{"formula": "SiMe3(NMe2) adsorbed on Si(100)-(2×1), with one H on each dimer atom", "case": "molecularly adsorbed at 0.85 per nm²", "xc": "RPBE-D3//r2SCAN+rVV10", "remark": "not checked against measurements", "electronic adsorption energy ΔE_ads, exothermic negative [eV]": -0.41}
{"formula": "thermal ALD of Ru on Ru(10-15) from Ru(tmm)(CO)3, then N2H4", "case": "doses: 10 Pa for 2 s then 100 Pa for 10 s, with 5 s purges, tmm: trimethylenemethane", "xc": "a mean-field microkinetic model on RPBE//rev-vdW-DF2 (worse than guessing on published processes)", "remark": "this model missed its lab check; every site acts as a step edge in the model; the precursor already loosens a ligand as it lands; the model has no sink for the precursor's carbon, so any that stays limits growth; no growth of Ru, with solid C favoured; that may be false, as this functional puts deposition too far uphill; not yet steady", "net GPC (Ru, 100 °C) [atoms/nm²]": 0.00}
{"formula": "Cl2 adsorbed on α-cristobalite SiO2(101) with 2.4 OSiMe3 and 2.4 OH per nm²", "case": "coverage 0.61 per nm², reacted: split into CH3Cl (with CH3 from the surface, unbound) and Cl (on Si), 1 Cl-Cl bond opened", "xc": "ωB97M-V//r2SCAN+rVV10", "remark": "not checked against measurements; one of several forms of this termination; other products may be lower", "energy of reactive adsorption from the gas phase, negative for exothermic adsorption [eV]": -2.66}
{"formula": "Rh self-diffusion along the coincidence interface of Rh(111) with N-terminated WC-type TaN(0001)", "case": "lattices matched 16:13 by surface cells, in-plane rotation 13.9°, TaN lattice strained to fit by 1.5% and 1.5%", "xc": "r2SCAN", "remark": "this method missed its lab check; an idealized interface", "vacancy migration barrier along [-101] (Rh vacancy) [eV]": 1.57, "vacancy migration barrier along [1-21] (Rh vacancy) [eV]": 1.57}
{"formula": "gas-phase EI fragmentation SiHFI2 + e⁻ → [SiHI2]⁺ + F + 2e⁻", "xc": "PBE0-D3(BJ)//ωB97X-D3(BJ)", "remark": "not checked against measurements", "minimum energy thermochemically required for the reaction at 0 K [eV]": 13.49}
{"formula": "(O2)_i in amorphous In–Ga–Zn–O (In:Ga:Zn = 2:3:1)", "xc": "HSE06 (relaxed in HSE06)", "remark": "a learned potential made the glass; not checked against measurements, and a related check on crystals missed", "standard deviation over sites beside voids of the effective correlation energy U [eV]": 0.36}
{"formula": "monoclinic HfO2", "sg": "P2_1/c, monoclinic", "case": "arsenic on the hafnium site, M_tot = 0 μ_B at q = -3, M_tot = 1 μ_B at q = -4", "xc": "r2SCAN", "remark": "one charge is never the lowest (negative U); the same atoms are lower as another defect; a lower electronic state was found; it has rearranged away from the named sites; one vibration describes it poorly; one charge would lose its carrier to a band; the host also self-traps holes; such values missed their lab check", "PL FWHM (0 K, hole capture, initial charge -4) [eV]": 0.40}
{"formula": "elementary step CH3CH(C)NCHCNC* + * → CH3CH(C)NCHC* + CN* on Ni(111)", "xc": "harmonic transition-state theory on r2SCAN+rVV10//rev-vdW-DF2", "remark": "the same calculation in rev-vdW-DF2 missed its lab check on barriers", "base-10 logarithm of the forward reaction rate constant in s⁻¹ at 200 °C": 7.3, "base-10 logarithm of the forward reaction rate constant in s⁻¹ at 300 °C": 8.4, "base-10 logarithm of the forward reaction rate constant in s⁻¹ at 400 °C": 9.1, "log₁₀(k_−1/s⁻¹), reverse step, per site with θ = 1 for each reacting adsorbate, T = 300 °C": 4.2}
{"formula": "gas-phase reaction WO2 → WO + O", "xc": "optB88-vdW//PBE0-D3(BJ)", "remark": "not checked against measurements; spin-orbit coupling is treated only roughly; a ground state's spin is unsure", "molar enthalpy of reaction at 298 K [kJ mol⁻¹]": 714.2}
{"formula": "substitutional O at a top-layer Al site of the Al-terminated θ-CuAl2(001) surface", "case": "optimized geometry has O off its nominal site", "xc": "BEEF-vdW on rescaled rev-vdW-DF2 geometries", "remark": "the same calculation in rev-vdW-DF2 missed its lab check on pure metals; metastable, as the impurity lies lower away from the site", "O-for-Al substitutional energy with μ(O) = E(H2O, gas) − E(H2, gas) and μ(Al) = E(solid Al) per atom [eV]": -0.85, "energy change on moving the impurity to this site from an equivalent site 4.7 Å below the surface [eV]": -0.40}
{"formula": "clean Ir(111) surface", "case": "C atom (in CH3Cl2Si; bonded to 3 H and Si) of reacted SiMeCl3 (split into CH3Cl2Si (on Ir) and Cl (on Ir)), adsorption density 0.98 nm⁻²", "xc": "r2SCAN ΔSCF on r2SCAN+rVV10 geometries", "remark": "its lab check passed, but had no case like this; other products may be lower", "C 1s core-level binding energy relative to EF (calibrated against one experimental peak) [eV]": 283.56}
{"formula": "an extra O atom in amorphous Mo2C", "case": "mean over cells", "xc": "r2SCAN on a learned potential's geometries", "remark": "a learned potential made the glass; too high, as those sites weren't relaxed in DFT", "median energy of its other sites above the most stable [eV]": 2.34}
{"formula": "Ti(CH3C(CH2)CH3)F3* dissociation to TiF3* and CH3C(CH2)CH3* on Al-terminated Al3Ti(110)", "xc": "RPBE//rev-vdW-DF2", "remark": "this method puts whole depositions too far uphill", "reaction energy with each species adsorbed separately [eV]": 0.06}
{"formula": "aqueous equilibrium [MoO3(OH)]⁻ + C3H6O3 ⇌ [MoO2(C3H4O3)(OH)(H2O)]⁻", "case": "ligand, in any protonation state: L-lactate", "xc": "PBE0-D3(BJ)/SMD//B3LYP-D4 with 12 explicit outer waters", "remark": "not checked against measurements, and ωB97M-V/SMD's mean absolute error on binding constants is 1.8 log units", "common logarithm of the reaction equilibrium constant at 25 °C": 0.8}
{"formula": "NCO⁻ + SiCl2 fragmentation channel in DEA to gaseous SiCl2(NCO)", "xc": "r2SCAN-D4//ωB97X-D3(BJ)", "remark": "not checked against measurements", "minimum energy thermochemically required for the reaction at 0 K [eV]": 0.01}
{"formula": "a-Si3N4 with an areal density of 4.3 per nm² for NH2 and 4.3 per nm² for NH", "case": "N,N-dimethylaniline adsorbed, cell footprint 1.16 nm²", "xc": "transition-state theory on r2SCAN+rVV10", "remark": "not checked against measurements; one patch of a glass that a learned potential made; the reference surface relaxed to a lower form; the slab has a lower form", "Arrhenius activation energy of molecular desorption at 250 °C [eV]": 0.68, "log10 of the prefactor of molecular desorption in s⁻¹ at 250 °C": 17.5, "log10 of the first-order rate constant for molecular desorption in s⁻¹ at 150 °C": 9.3, "log10 of the first-order rate constant for molecular desorption in s⁻¹ at 250 °C": 10.9, "log10 of the first-order rate constant for molecular desorption in s⁻¹ at 350 °C": 11.9, "log10 of the first-order rate constant for molecular desorption in s⁻¹ at 450 °C": 12.7}
{"formula": "rock-salt ZrC", "xc": "rev-vdW-DF2", "maximum phonon frequency without non-analytical term correction (NAC) [cm^-1]": 682, "ZPE [eV per atom]": 0.069, "molar vibrational entropy at 298 K (per mole of formula units) [J/(mol K)]": 33.8}
{"formula": "the reaction HCl* → Cl* + H* on Al/Sc-terminated Al3Sc(111) precovered with 8.6 Cl per nm²", "case": "1.16 nm² cell", "xc": "RPBE//rev-vdW-DF2", "remark": "the clean surface's value is doubtful; it binds differently on the clean surface", "transition-state energy relative to that on the clean surface, both referenced to the gas phase [eV]": 0.89}
{"formula": "HN(CH3)2 on the Si/Ti-terminated (0001) surface of Ti5Si3", "xc": "r2SCAN+rVV10//rev-vdW-DF2", "remark": "the same calculation in rev-vdW-DF2 missed its lab check; run without spin, with rev-vdW-DF2's change with spin added; the program warned about an electronic state", "adsorbate binding energy (negative = attractive) [eV]": -1.53, "formation energy w.r.t. CH4(g) + NH3(g) + H2(g) [eV]": 0.59}
{"formula": "the gas-phase reaction CH3C(CH2)OH → CH3CCH + H2O", "xc": "RPBE//PBE0-D3(BJ)", "remark": "not checked against measurements", "molar enthalpy of reaction at 298 K [kJ mol⁻¹]": 107.4}
{"formula": "Si(OEt)4 adsorbed on bare β-Ga2O3(010)", "case": "molecularly adsorbed at 0.73 per nm²", "xc": "r2SCAN+rVV10", "remark": "not checked against measurements; the surface is metastable, as it has a lower form; a bond of the surface opens", "electronic adsorption energy ΔE_ads, exothermic negative [eV]": -3.67}
{"formula": "the reaction CHNH2* → CHNH* + H* on Al/Co-terminated CoAl(110)", "xc": "r2SCAN+rVV10//rev-vdW-DF2", "remark": "not checked against measurements; the slab's lower magnetic state isn't used", "reaction energy with each species adsorbed separately [eV]": -1.04}
{"formula": "gaseous HfI(NMe2)2", "case": "name: bis(dimethylamido)iodohafnium", "xc": "ωB97M-V//ωB97X-D3(BJ)", "remark": "not checked against measurements; probably a little low, as the bonds to iodine come out too short", "vertical electron affinity (VEA) [eV]": 0.38, "E(neutral) − E(anion) at the anion's equilibrium geometry [eV]": 0.65}
{"formula": "layer of CN adsorbates on the mixed Sc–Si termination of ScSi(010) (axis convention c < a < b)", "case": "1.16 nm² of surface per periodic cell", "xc": "rev-vdW-DF2", "φ (coverage 5.2 nm⁻²) [eV]": 5.97, "mean Bader partial charge summed over each adsorbate, at 5.2 adsorbates per square nanometer [e]": -0.78, "φ (coverage 6.9 nm⁻²) [eV]": 6.42, "mean Bader partial charge summed over each adsorbate, at 6.9 adsorbates per square nanometer [e]": -0.77}